monoclinic Ga₂O₃, Se dopant on an O site, net charge +1, electron spin 1/2, host O site with 3 bonds to Ga averaging 1.91 Å, symmetry close to C1 by r2SCAN on HSE06 geometries (remark: this charge is never the stable one) → total gallium spin population 0.04 electrons, total oxygen spin population 0.43 electrons, total selenium spin population 0.52 electrons